| formula | symmetry | case | functional | remark | result |
|---|---|---|---|---|---|
| Fe4As4Sb3P | Cm | - | r2SCAN | - | density 7.712 g/cm³; mean distance to the nearest neighbour 2.380 Å; lattice constant a 10.85 Å; lattice constant b 5.933 Å; lattice constant c 8.109 Å; β of the conventional cell 130.7 ° |
| KYIn2Cl6 | R3 | - | PBEsol | - | calculated widest gap near the Fermi level 3.585 eV; calculated gap between filled and empty levels 3.585 eV |
| (100)-oriented Pt8In surface | I4/mmm | 12.6 Å thick | r2SCAN | - | density of states within about 0.2 eV of the Fermi level 1.131 states/eV per atom |
| HfAlC2 | P4/mmm | (110) surface, 6.8 Å film | r²SCAN+SOC | - | density of states within about 0.2 eV of the Fermi level 0.597 states/eV per atom |
| LaScP | I4/mmm | - | PBEsol | - | density of states within about 0.2 eV of the Fermi level 1.348 states/eV per atom |
| Au2AgZn | R-3m | - | HISS | - | calculated band gap 0.00 eV |
| half-Heusler LiZnAs | F-43m | (110) surface, 8.3 Å film | rev-vdW-DF2 | - | ionization potential 4.18 eV |
| MgZrZn2 | - | (110) film, about 12 Å thick, with Hf for the outermost Mg | r2SCAN | - | density of states within about 0.2 eV of the Fermi level 0.614 states/eV per atom |
| (100)-oriented PrPd2Si2 surface | I4/mmm | 4.1 Å thick | PBEsol | not the ground state | mean distance to the nearest neighbour 2.487 Å; distance between the film's outermost nuclei 2.309 Å; shortest distance between two atoms 2.382 Å |
| LiCl2 | P-1 | - | HISS | - | calculated smallest direct gap 5.045 eV |
| LaRh6In5 | Cmmm | neutral indium vacancy (site 3 of 3), 36-atom supercell, elemental reference states | HSE06 | doubtful: it includes the strain energy of another functional's geometry | formation energy 2.74 eV |
| CoRuCu16 | C2/m | - | PBEsol+DMFT | - | largest lasting moment of a d shell in the paramagnet 1.465 μB; largest instantaneous moment of a d shell 1.752 μB; mass enhancement of the quasiparticles 3.453 |
| MoMn2Si | C2/m | - | PBEsol | - | density of states within about 0.4 eV of the Fermi level 0.604 states/eV per atom; shear modulus (Hill average) 126.9 GPa; Young's modulus (Hill average) 330.5 GPa; Poisson's ratio (Hill average) 0.302; longitudinal speed of sound in a polycrystal 7.354 km/s; transverse speed of sound in a polycrystal 3.917 km/s |
| MoIr2Al | P4/mmm | ruthenium atom occupying an iridium lattice site, 1/16 substitution | r2SCAN | - | density of states within about 0.4 eV of the Fermi level 0.318 states/eV per atom |
| Pd8In | I4/mmm | - | r2SCAN | - | calculated band gap 0.00 eV |
| (100)-oriented YNbSn surface | P4/nmm | 10.4 Å thick | HSE06 | doubtful | density of states within about 0.2 eV of the Fermi level 0.428 states/eV per atom |
| (100)-oriented Mn5Al surface | Cmmm | 3.9 Å thick | MACE-MPA-0 (machine-learned potential) | - | surface energy 2.11 J/m² |
| Ti3Ta2Nb2Ru7 | Pm | neutral Ru vacancy (site 3 of 7), 28-atom cell | r²SCAN+SOC | - | density of states within about 0.4 eV of the Fermi level 0.592 states/eV per atom |
| LaCoPoO6 | P312 | - | HSE12 | - | calculated widest gap near the Fermi level 3.449 eV; calculated gap between filled and empty levels 3.449 eV |
| Hf2Pt9Sb | P4/mmm | neutral platinum vacancy (site 1 of 4), 24-atom supercell, elemental reference states | PBEsol | - | formation energy 0.64 eV |
| Cs4Cl3Br | I4/mmm | neutral Cl-on-Br antisite, 32-atom cell, from the pure elements | r2SCAN | - | formation energy -0.28 eV |
| (010)-oriented TiTa2Mo surface | Immm | 9.2 Å thick | HSE06 | - | work function 4.83 eV |
| (010)-oriented KNaTl2O2 surface | Cm | 3.5 Å thick | r2SCAN | - | surface energy 0.35 J/m² |
| SnSi2 | P2/m | arsenic atom occupying a silicon lattice site (site 2 of 4), 1/16 substitution | LDA | doubtful | net spin moment of the cell 0.001 μB; largest spin moment on one atom 0.000 μB |